DFT results

Calculations on an O atom (bonded to 2 Ti at 2.02 Å and 2 Zr at 2.08 to 2.80 Å; 2.3 Å from the defect's centre; 1.4 Å outside the electrode's outer plane that the polarization points away from) at interstitial F (2.1 Å into the orthorhombic Hf0.5Zr0.5O2 from the electrode's outer plane that the polarization points away from) in a stack of orthorhombic-phase Hf0.5Zr0.5O2 with TiN(111) top and bottom electrodes and 5.6 O atoms added per nm² with r2SCAN ΔSCF (remark: atoms' shifts narrowly missed their lab check; one small model of the interface; the oxide has a head-to-head domain wall) yield a core-level O 1s binding-energy shift (relative to the same atom without the defect) of -0.72 eV. With PBEsol ΔSCF on r2SCAN geometries, we obtain for aluminum-site gallium paired with copper in an interstitial position (Ga_Al–Cu_i) in alpha-alumina (charge +1, atom: O with 3 Al at 1.85 to 1.98 Å and 1 Ga at 1.87 Å, 1.9 Å from the defect) (remark: such values missed their lab check) a core-level O 1s binding-energy shift (relative to the perfect crystal) of 0.49 eV. Calculations on lanthanum-site yttrium paired with a lanthanum vacancy (Y_La–V_La) in A-lanthanum oxide (charge -3, atom: O with 1 Y at 2.19 Å and 2 La at 2.28 Å, 2.2 Å from the defect) with r2SCAN ΔSCF (remark: such values missed their lab check) yield a core-level O 1s binding-energy shift (relative to the same site in the perfect crystal) of -0.63 eV, a core-level O 1s binding-energy shift (relative to the mean over O's sites in the perfect crystal) of -0.50 eV, an initial-state part of the O 1s shift (relative to the same site in the perfect crystal) of -0.69 eV and a final-state (screening) part of the O 1s shift (relative to the same site in the perfect crystal) of 0.06 eV. Calculations on an O atom (neighbours In at 2.13 Å (which has 6 O), In at 2.19 Å (6 O), In at 2.25 Å (6 O), In at 2.28 Å (6 O)) in non-crystalline In2O3 (pristine, quenched model 7) with LAK ΔSCF on r2SCAN geometries (remark: not checked against measurements; a learned potential made the glass) yield a core-level O 1s binding-energy shift (relative to its element's mean in the defect-free film) of -0.33 eV. With r2SCAN ΔSCF on HSE06 geometries, we obtain for an O atom (bonded to 1 H at 1.00 Å, 1 Zn at 1.97 Å, 1 Ga at 2.02 Å and 1 In at 2.35 Å; bonded to the added H; 1.6 Å into the amorphous In3GaZn2O8 from the interface) at an O vacancy with added H (charge +3; 0.9 Å into the amorphous In3GaZn2O8 from the interface) in a stack of all-amorphous Al2O3-on-In3GaZn2O8 stack (remark: atoms' shifts narrowly missed their lab check; one small model of the interface; includes a wider rearrangement of the stack; atoms move off their sites; the passivant doesn't stay bonded at the defect) a core-level O 1s binding-energy shift (relative to the same atom without the defect) of 2.59 eV. Calculations on an O atom (neighbours Ga at 1.90 Å (which has 4 O), Zn at 2.02 Å (4 O), In at 2.10 Å (5 O), Zn at 2.41 Å (5 O); 2.47 Å from the defect) at an O vacancy (charge 0; the missing O was bonded to 1 In, 1 Ga and 2 Zn; nearest metals Zn at 1.6 Å, Zn at 1.7 Å, In at 2.2 Å, Ga at 2.4 Å and Zn at 2.8 Å) in amorphous In-Ga-Zn-O (In:Ga:Zn = 1:3:6) with r2SCAN ΔSCF (remark: not checked against measurements; a learned potential made the glass) yield a core-level O 1s binding-energy shift (relative to its element's mean in the defect-free film) of -0.14 eV. Calculations on an O atom (bonded to 2 Hf at 2.07 to 2.32 Å and 2 Zr at 2.10 to 2.28 Å; 2.5 Å from the defect's centre; 5.4 Å into the orthorhombic Hf0.5Zr0.5O2 from the interface) at an O vacancy (charge 0; 4.5 Å into the orthorhombic Hf0.5Zr0.5O2 from the interface) in a stack of amorphous SiO2 with an orthorhombic Hf0.5Zr0.5O2(100) overlayer with HSE06 ΔSCF (remark: atoms' shifts narrowly missed their lab check; one small model of the interface; the alloy is an ordered stand-in) yield a core-level O 1s binding-energy shift (relative to the mean line inside the orthorhombic Hf0.5Zr0.5O2 without the defect) of 0.18 eV. Calculations on an O atom (neighbours Ga at 1.80 Å (which has 4 O), In at 2.04 Å (5 O), In at 2.13 Å (4 O); 2.54 Å from the defect) at interstitial H (charge -1; as H on metal; nearest metals Zn at 1.8 Å, In at 1.9 Å, Ga at 2.6 Å, Ga at 3.0 Å and In at 3.0 Å) in amorphous In-Ga-Zn oxide (In:Ga:Zn = 3:2:1) with r2SCAN ΔSCF (remark: not checked against measurements; a learned potential made the glass; usually not the lowest form at this charge; without the cell's charged background, about 0.2 eV higher per unit of positive charge) yield a core-level O 1s binding-energy shift (relative to its element's mean in the defect-free film) of -0.10 eV. With HSE06 ΔSCF, we obtain for an O atom (bonded to 2 Si at 1.60 to 1.72 Å with an angle of 138°; 3.4 Å from the defect's centre; 0.1 Å into the amorphous SiO2 from the interface) at interstitial H (charge -1; 2.6 Å into the Si from the interface) in a stack of SiO2 film on the Si(110) substrate (remark: atoms' shifts narrowly missed their lab check; one small model of the interface) a core-level O 1s binding-energy shift (relative to the mean line inside the amorphous SiO2 without the defect) of -2.31 eV. With HSE06 ΔSCF on r2SCAN geometries, we obtain for an O atom (neighbours Ga at 1.81 Å (which has 4 O), Zn at 1.95 Å (4 O), Zn at 1.95 Å (4 O)) in amorphous In-Ga-Zn-O (In:Ga:Zn = 1:1:4) (pristine, quenched model 5) (remark: not checked against measurements; a learned potential made the glass) a core-level O 1s binding-energy shift (relative to its element's mean in the defect-free film) of -0.37 eV. Calculations on an O atom (bonded to 1 Si at 1.67 Å and 2 Hf at 2.03 to 2.25 Å; 2.9 Å from the defect's centre; 0.2 Å into the amorphous SiO2 from the interface) at an O vacancy with added F (charge +1; 1.2 Å into the amorphous HfO2 from the interface) in a stack of all-amorphous HfO2-on-SiO2 stack with PBEsol ΔSCF on HSE06 geometries (remark: atoms' shifts narrowly missed their lab check; one small model of the interface; includes a wider rearrangement of the stack) yield a core-level O 1s binding-energy shift (relative to the same atom without the defect) of 0.40 eV, an initial-state part of the O 1s shift (relative to the same atom without the defect) of 0.37 eV and a final-state (screening) part of the O 1s shift (relative to the same atom without the defect) of 0.03 eV. Calculations on an O atom (bonded to 3 Al at 1.80 to 2.01 Å; 5.1 Å from the defect's centre; 3.2 Å into the amorphous Al2O3 from the interface) at an O vacancy (charge +2; 1.2 Å into the amorphous Al2O3 from the interface) in a stack of all-amorphous Al2O3-on-InGa3Zn2O8 stack with HSE06 ΔSCF (remark: atoms' shifts narrowly missed their lab check; one small model of the interface; includes a wider rearrangement of the stack; atoms move off their sites) yield a core-level O 1s binding-energy shift (relative to the mean line inside the amorphous Al2O3 without the defect) of 0.46 eV. With PBEsol ΔSCF on r2SCAN geometries, we obtain for an O atom (bonded to 2 Zr at 2.11 to 2.18 Å and 1 W at 2.11 Å; 1.8 Å from the defect's centre; 2.0 Å into the orthorhombic Hf0.5Zr0.5O2 from the electrode's outer plane that the polarization points towards) at an O vacancy (2.1 Å into the orthorhombic Hf0.5Zr0.5O2 from the electrode's outer plane that the polarization points towards) in a stack of orthorhombic Hf0.5Zr0.5O2 between W(001) electrodes with 6.0 more O per nm² (remark: atoms' shifts narrowly missed their lab check; one small model of the interface; the stack has a lower, rebuilt form; the shift's zero is unsure by a few tenths of an eV) a core-level O 1s binding-energy shift (relative to the mean line 3 to 5.5 Å from the metal in the orthorhombic Hf0.5Zr0.5O2 without the defect) of -0.33 eV, an initial-state part of the O 1s shift (relative to the mean line 3 to 5.5 Å from the metal in the orthorhombic Hf0.5Zr0.5O2 without the defect) of 0.36 eV and a final-state (screening) part of the O 1s shift (relative to the mean line 3 to 5.5 Å from the metal in the orthorhombic Hf0.5Zr0.5O2 without the defect) of -0.69 eV. With r2SCAN ΔSCF, we obtain for Sc on Si's site next to interstitial O in 4H-SiC (P63mc) (4H polytype, charge -1, on the Si site with 4 C at 1.88 to 1.89 Å and the C site with 4 Si at 1.89 Å, atom: O with 1 C at 1.41 Å, 1 Si at 1.61 Å and 1 Sc at 2.00 Å, part of the defect) (remark: such values missed their lab check) a core-level O 1s binding-energy shift (relative to O on C's site at charge +2) of -2.50 eV, an initial-state part of the O 1s shift (relative to O on C's site at charge +2) of -3.39 eV and a final-state (screening) part of the O 1s shift (relative to O on C's site at charge +2) of 0.89 eV. With HSE06 ΔSCF on r2SCAN geometries, we obtain for a random atom in amorphous In-Zn oxide (In:Zn = 2:1) (defect-free) (remark: not checked against measurements; a learned potential made the glass) a core-level O 1s binding-energy shift (relative to its element's mean in the defect-free film, mean over 64 sites) of 0.00 eV, a core-level O 1s binding-energy shift (relative to its element's mean in the defect-free film, lowest of 64 sites) of -0.70 eV, a core-level O 1s binding-energy shift (relative to its element's mean in the defect-free film, highest of 64 sites) of 0.62 eV, a scatter (1σ) of the core-level O 1s binding-energy shift (over 64 sites) of 0.32 eV, a core-level O 1s binding-energy shift (relative to its element's mean in the defect-free film, mean over the 4 sites where it's bonded to 2 In and 1 Zn) of -0.31 eV and a core-level O 1s binding-energy shift (relative to its element's mean in the defect-free film, mean over the 9 sites where it's bonded to 2 In and 2 Zn) of 0.05 eV. Calculations on an O atom (in C5HF6O2; bonded to C, and to Cu of the surface; one of 2 alike) of reacted hexafluoroacetylacetone (enol) (split into C5HF6O2 (on Cu) and H (on O)) on bare Cu2O(111) (coverage 0.81 per nm²) with PBEsol ΔSCF on r2SCAN+rVV10 geometries (remark: not checked against measurements; another termination may be more stable; the surface is metastable, as it has a lower form; includes a rearrangement of the slab; other products may be lower; less sure, as electrons probably drifted into a level that the hole pulls down) yield a core-level O 1s binding-energy shift (relative to O bonded to C in gaseous Hhfac) of -1.56 eV.